Simulation summary

According to PBEsol on HSE06 geometries, a vacancy on the In sublattice (V_In) in indium gallium zinc oxide (P2/m) (Ga and Zn ordered in rows, charge 0, spin 1/2, on the In site with 6 O at a mean 2.19 Å, about C1 symmetry, nucleus: O with 1 O at 1.31 Å and 1 In at 2.41 Å, part of the defect and with the most spin) (remark: the state is in doubt; the sign means little, as η is near 1) has a quadrupole coupling eQVzz/h of ¹⁷O of -13.6 MHz. At the PBE0-D3(BJ)//ωB97X-D3(BJ) level, gaseous AlH(OH)2 (name: hydridodihydroxoaluminium) (remark: not checked against measurements) shows a vertical ionization energy of 11.32 eV. According to r2SCAN-D4//ωB97X-D3(BJ), the gas-phase dissociative ionization e⁻ + Ni(CO)3(SMe2) → Ni(CO)3⁺ + Me2S + 2 e⁻ (remark: not checked against measurements; the double hybrid and the other functionals disagree) has a thermochemical threshold energy at 0 K of 9.68 eV. At the DFT-r2SCAN level, wurtzite Al0.75Sc0.25N doped with Ca on 18.8% of cation sites and charge-compensated by vacancies on 6.25% of the N sites (stress-free, one quasi-random Al27Sc12Ca9N45 cell, single domain) (remark: the same calculation in r2SCAN+rVV10 missed its lab check) shows a piezoelectric constant d33 of 37.0 pm/V, a piezoelectric constant d31 of -13.9 pm/V, a piezoelectric constant d15 of -2.2 pm/V and a piezoelectric constant d33,f of a clamped film (along c) of 17.25 pm/V. At the LC-ωPBE-D3(BJ)/SMD//B3LYP-D4 level, the HF-aided attack of water that breaks the Ge–Ge bond of the Ge cluster model Ge(GeH3)(OH)2-GeH3 in the aqueous phase (3 further explicit waters, etchant at 1 mol/L, direct path with no adduct) (remark: this method missed its lab check) shows a Gibbs energy of the reactant complex relative to the separated reactants (25 °C) of 18.2 kJ/mol, a Gibbs energy of the first transition state relative to the separated reactants (Ge-O forms, Ge-Ge breaks and 3 H transfers, 25 °C) of 158.3 kJ/mol, a Gibbs energy of the intermediate relative to the separated reactants (with the bond broken and a new group on the center, 25 °C) of 153.4 kJ/mol, a Gibbs energy of the second transition state relative to the separated reactants (2 H transfers, 25 °C) of 160.6 kJ/mol and a Gibbs energy of the product complex relative to the separated reactants (25 °C) of 11.8 kJ/mol. According to r2SCAN+rVV10, one Rh atom on free-standing monolayer 1H-MoS2 with a 21.8° tilt boundary of pentagons and heptagons, with Mo-Mo bonds (where it lands) has a Bader charge of Rh of -0.07 e, a shortest Rh-S distance of 2.32 Å and a shortest Rh-Mo distance of 2.51 Å. According to rev-vdW-DF2//r2SCAN+rVV10, Mo(CO)6 adsorbed on a full inhibitor layer of 1,3-dimethylimidazol-2-ylidene (bound by IMe → C5H7N2* + ½ H2; 3.4 per nm²) on pristine W(110) (1.48 nm² cell) (remark: not checked against measurements) has a molecular adsorption energy (negative if bound) of -0.45 eV. According to transition-state theory on HSE06-D3(BJ)//r2SCAN+rVV10 with a CCSD(T) cluster correction, the etch step (*O)3Si(CH3) + H2O(g) → (*O)2Si(CH3)(OH) + *OH (H2O breaking the Si-O back bond) on amorphous SiO2 with 4.1 Si-CH3 per nm² (at the Si that starts bonded to O at 1.62, O at 1.64, O at 1.67 and C at 1.85 Å, whose 1.62 Å bond breaks, 1.45 nm² cell) (remark: r2SCAN+rVV10 missed its lab check on barriers; may include the release of crowding strain; one patch of a glass that a learned potential made; one site of one small amorphous model) has a log10 of the rate of crossing the barrier in s⁻¹ (from the gas at 1 Torr, per free site, 25 °C) of -19.7, a log10 of the rate of crossing the barrier in s⁻¹ (from the gas at 1 Torr, per free site, 250 °C) of -10.4, a log10 of the rate of crossing the barrier in s⁻¹ (from the gas at 1 Torr, per free site, 600 °C) of -5.3, a log10 of the rate constant of crossing the barrier in s⁻¹ (from the adsorbed state, 25 °C) of -15.2, a log10 of the rate constant of crossing the barrier in s⁻¹ (from the adsorbed state, 250 °C) of -4.0 and a log10 of the rate constant of crossing the barrier in s⁻¹ (from the adsorbed state, 600 °C) of 1.9. At the ωB97M-V//r2SCAN+rVV10 with a CCSD(T) cluster correction level, the reaction SiCl2(g) + CH3* → CH2(SiHCl2)* (insertion in a surface bond) at a surface C atom on otherwise H-covered 4H-SiC(000-1) (a neighbouring C bears H, 0.98 nm² cell) (remark: not checked against measurements) shows an activation barrier (from the adsorbed state) of 1.97 eV, a transition-state energy (relative to the separated reactants) of 1.69 eV, a reverse barrier of 3.25 eV and an overall barrier (largest rise from any state to a later one) of 1.97 eV. According to transition-state theory on HSE06-D3(BJ)//r2SCAN+rVV10, the reaction GeH4(g) + Cl* → H* + GeH3Cl(g) (exchange with a surface group; the two bonds swap partners) at a surface Si atom that is rebonded to a step on chlorine-passivated silicon (001) 2×1 surface having SB steps with rebonded edge atoms (4.73 nm² cell) (remark: not checked against measurements) has a log10 of the rate constant of crossing the barrier in s⁻¹ (from the adsorbed state, 800 °C) of 4.4. According to DLPNO-CCSD(T)/CBS//B3LYP-D4 plus ωB97M-V/SMD solvation, the process Si(NH2)3(NHBH2) + HF → BH2(NH2) + SiF(NH2)3 in the aqueous phase (undissociated molecules at 1 mol/L in pure water, no explicit solvent) (remark: ωB97M-V favors borates' fluorination far too much, to judge by measurements; the continuum hydrates HF too weakly) has a Gibbs energy of reaction at 25 °C of -100.2 kJ/mol. According to r2SCAN+rVV10, the reaction Al(CH3)3(g) → Al(CH3)2* + CH3* (dissociative adsorption) at the two atoms of one dimer (bare As and bare As) on clean (001) surface of GaAs in the β2(2×4) structure (the dimer is a top one, 2.55 nm² cell) (remark: this method missed its lab check on barriers; a higher saddle may lie on the way) has an activation barrier (from the adsorbed state) of 1.84 eV, a transition-state energy (relative to the separated reactants) of 0.65 eV and a reverse barrier of 1.96 eV.